DFT results

Compound, Space group, Functional, m_e* [m_0]
K2NaBi, P6_3/mmc, r2SCAN, 0.09